Simulation summary

We ran PBEsol on rescaled r2SCAN geometries on a suspended (010)-oriented film, 0.39 nm in thickness, of Cu3Al (Pmmn) (3-layer slab with symmetric mixed Al/Cu termination, a shorter than b, T = 300 K, transport along [100]) (remark: not checked against measurements) and found that its G_ball/W (ΔE_F = -0.2 eV) is 6.40 G₀/nm, its G_ball/W (ΔE_F = -0.1 eV) is 6.59 G₀/nm, its G_ball/W (ΔE_F = +0.1 eV) is 5.43 G₀/nm and its G_ball/W (ΔE_F = +0.2 eV) is 4.19 G₀/nm.

We ran r²SCAN on a suspended (100)-oriented film, 1.75 nm in thickness, of cobalt monosilicide (P213) (32 at. layers, each face Co/Si-term. and cut 0.87 Å above next Co/Si layer, ordered O(ads) on top face, 5.2 at./nm², T = 300 K, I ∥ lower-conductance in-plane <100>) (remark: not checked against measurements; magnetic here, unlike the bulk, perhaps spuriously) and found that its G_ball/W (ΔE_F = -0.2 eV) is 4.01 G₀/nm, its G_ball/W (ΔE_F = -0.1 eV) is 2.79 G₀/nm, its G_ball/W (ΔE_F = +0.1 eV) is 2.97 G₀/nm and its G_ball/W (ΔE_F = +0.2 eV) is 3.50 G₀/nm.

We ran RPBE on rescaled r2SCAN geometries on a free-standing 0.71 nm thick (0001) film of WC (P-6m2) (5 atomic layers, both faces W-terminated, with 6.8 N atoms/nm² adsorbed in an ordered layer on the top face, 300 K, current along [11-20]) (remark: not checked against measurements) and found that its G_ball/W (ΔE_F = -0.2 eV) is 7.19 G₀/nm, its G_ball/W (ΔE_F = -0.1 eV) is 6.98 G₀/nm, its G_ball/W (ΔE_F = +0.1 eV) is 5.05 G₀/nm and its G_ball/W (ΔE_F = +0.2 eV) is 4.07 G₀/nm.

When a suspended (110)-oriented film, 1.13 nm in thickness, of cobalt disilicide (Fm-3m) (6 atomic planes, ordered array of 5 N adatoms per nm² on the upper surface, at 300 K, current flow in the [001] direction) is calculated with r²SCAN (remark: not checked against measurements; the adsorbed layer is unstable against desorbing as molecules), the G_ball/W (ΔE_F = -0.2 eV) is 5.63 G₀/nm, the G_ball/W (ΔE_F = -0.1 eV) is 5.53 G₀/nm, the G_ball/W (ΔE_F = +0.1 eV) is 7.21 G₀/nm and the G_ball/W (ΔE_F = +0.2 eV) is 7.22 G₀/nm.

When a free-standing 0.51 nm thick (10-10) film of Ti (P63/mmc) (4 atomic layers, both faces Ti-terminated and cut 0.85 Å above the next layer, 300 K, current along [0001]) is calculated with RPBE on rescaled r2SCAN geometries (remark: not checked against measurements; a lower magnetic state may have been missed; functionals differ widely on its moments), the G_ball/W (ΔE_F = -0.2 eV) is 6.87 G₀/nm, the G_ball/W (ΔE_F = -0.1 eV) is 6.53 G₀/nm, the G_ball/W (ΔE_F = +0.1 eV) is 5.93 G₀/nm and the G_ball/W (ΔE_F = +0.2 eV) is 5.34 G₀/nm.

We ran RPBE on rescaled r2SCAN geometries on a free-standing 0.72 nm thick (110) film of ScAl (Pm-3m) (3 atomic layers, 300 K, current along [001]) (remark: not checked against measurements) and found that its ballistic Landauer conductance per width is 6.33 G₀/nm, its ballistic conductance normalised to cross-sectional area is 0.678 ×10¹⁵ S/m², its ballistic conductance per unit area relative to bulk is 1.79 and its conductivity relative to bulk at the same constant relaxation time is 1.35.

We ran PBEsol on rescaled r2SCAN geometries on a suspended (112)-oriented film, 1.83 nm in thickness, of diplatinum silicide (I4/mmm) (9 atomic layers thick, [1-10] transport direction, T = 300 K) (remark: not checked against measurements) and found that its ballistic Landauer conductance per width is 8.32 G₀/nm, its ballistic conductance normalised to cross-sectional area is 0.353 ×10¹⁵ S/m², its ballistic conductance per unit area relative to bulk is 0.652 and its conductivity relative to bulk at the same constant relaxation time is 0.395.

When a free-standing 0.68 nm thick (111) film of Pt (Fm-3m) (3 atomic layers, with 7.5 O atoms/nm² adsorbed in an ordered layer on the top face, 300 K, current along [10-1]) is calculated with r2SCAN on rescaled PBEsol geometries (remark: not checked against measurements), the ballistic Landauer conductance per width is 8.35 G₀/nm, the ballistic conductance normalised to cross-sectional area is 0.947 ×10¹⁵ S/m², the ballistic conductance per unit area relative to bulk is 0.466, the conductivity relative to bulk at the same constant relaxation time is 0.293 and the G_bal/G_bal,clean along the same crystal direction is 0.525.